Calculated properties

crystal; space group; case; functional; remark; result; measured
Sc2AlN3; Cmc21; -; PBEsol; -; "lattice constant a 10.65 angstrom; unit-cell edge length b 6.136 angstrom; cell parameter along the c axis 4.453 angstrom; volumetric mass density 3.628 g/cc; avg. NN distance rNN 1.964 angstrom; shortest nearest-neighbor distance 1.883 angstrom"; -
CoCuAl3; P3m1, no. 156; -; PBEsol; -; formation energy per atom -0.4 eV atom⁻¹; -
SnO2; P3121; (0001) surface, 8.5 Å film; HSE06@PBE; -; calculated minimum direct energy gap 3.367 eV; bulk SnO2 (P42/mnm): band gap 3.6 eV (bulk)
Janus PtSSe; P3m1; sheet, 2 layers; PBEsol; doubtful; EA 5.2 eV; -
CrNiTe2; P-3m1; -; PBE; -; net spin moment 0.7 μB/atom; -
CdZnCl4; C2/m, no. 12; -; MACE-MPA-0+D3(BJ) (machine-learned potential); -; formation energy per atom -1.3 eV atom⁻¹; -
Ru2Al3; I4/mmm, no. 139; In substitutional on Al (next to 9 Al and 5 Ru), 1-in-27 replacement; r2SCAN; -; "lattice constant a 3.083 angstrom; cell parameter along the c axis 14.40 angstrom; doped-site bond distance d_avg, averaged over the 14 nearest neighbours 2.826 angstrom; volumetric strain based on volume per atom 1.194 %"; -
Fe2Co; -; (001)-oriented film, ~12 Å thick ({110} of the parent cubic lattice), outermost Fe replaced by Ru; PBEsol; -; work function 5.3 eV; -
TiSnPtSe6; Cm, no. 8; 2D form, 2L; LDA; -; valence band maximum below the vacuum level 5.6 eV; -
TiTaAl6; Cmmm, no. 65; -; r2SCAN; -; "lattice constant a 5.409 angstrom; unit-cell edge length b 8.551 angstrom; cell parameter along the c axis 5.409 angstrom"; -
Ca2NiH4; Cmmm, no. 65; Pb substitutional on Ca, 1-in-8 replacement; r2SCAN; doubtful: it includes the strain energy of another functional's geometry; substitutional energy 1.3 eV; -
BaThTe4; C2/m, no. 12; (110) slab, 5.7 Å thin film; r2SCAN+D4; -; valence band maximum below the vacuum level 5.4 eV; -
YSc4N5; I4/mmm, no. 139; -; r2SCAN+D3(BJ); -; DOS within ~0.4 eV of EF 0.016 states/eV per atom; -
SrHBr; P4/nmm, no. 129; -; WC; -; hole effective mass (harmonic mean over directions) 0.714 m_0; -
C16 Zr2Ni; I4/mcm, no. 140; neutral antisite Zr on the Ni sublattice, 24-atom host supercell; PW91; -; DOS within ~0.4 eV of EF 1.202 states/eV per atom; -
hexagonal FeGe; P6/mmm, no. 191; (10-10) slab, 14.3 Å thin film; SevenNet-0 (machine-learned potential); -; surface energy γ 1.3 J m-2; -
CrO2; -; (100)-oriented film, thickness ~9 Å, S replacing the outermost O atoms; PBEsol; -; "avg. NN distance rNN 1.891 angstrom; vertical height h between the lowest and highest atoms 9.602 angstrom; substituent–host nearest-neighbor distance in the film 2.239 angstrom"; -
WMoSeSTe2; P3m1, no. 156; neutral antisite W on the Te sublattice (site 1 of 4), 36-atom cell, chemical potentials of the pure elements; SevenNet-l3i5 (machine-learned potential); doubtful: it includes the strain energy of another functional's geometry; defect formation enthalpy ΔHf 3.5 eV; -
MgZnS2; Cm, no. 8; -; HSE06@PBE; -; calculated VBM–CBM gap 4.0 eV; -
In3GaAl2N6; P3m1, no. 156; neutral vacancy on the N sublattice (next to 1 Ga and 3 In), 36-atom cell, chemical potentials of the pure elements; PBE; -; defect formation enthalpy ΔHf 1.2 eV; -
In3Ga2P5; I-4m2; -; PBE; -; "lattice constant a 4.076 angstrom; cell parameter along the c axis 29.04 angstrom; volumetric mass density 4.397 g/cc; avg. NN distance rNN 2.476 angstrom; avg. distance from In to its 4 NNs 2.558 angstrom"; -
Li3FeF6; P-31m; -; LDA; doubtful; "calculated largest gap near EF 3.600 eV; calculated HOMO-LUMO gap 0.984 eV"; -
RhCuF8; Imm2; -; HSE06; -; calculated VBM–CBM gap 1.7 eV; -
Se; Pm-3m, no. 221; substitutional I, 1-in-64 replacement; PBEsol; -; DOS within ~0.4 eV of EF 0.501 states/eV per atom; -